1. tungsten phosphide WP (I4_1md, #109): BEEF-vdW lowest zone-center optical phonon frequency (negative if imaginary) 113.3 1/cm
2. WSi3C4 (Amm2, #38): PBEsol lowest zone-center optical phonon frequency (negative if imaginary) 110.4 1/cm